With r2SCAN, we obtain for LaHO2 (P21/m) a mean separation ⟨d⟩ between lanthanum and its 7 closest neighbors of 2.498 Å.

Calculations on CuNi (No. 123) (SL with (m, n) = (3, 3)) with PBE yield a directionally averaged resistivity–mean free path product of 7.821 10⁻¹⁶ Ω m², a ρ_0λ within the basal plane of 7.052 10⁻¹⁶ Ω m² and a ρλ along the c-axis of 10.00 10⁻¹⁶ Ω m².